formula	symmetry	functional	atomic volume [A^3/atom]
NaPS2	Cc	DFT-r2SCAN	23.0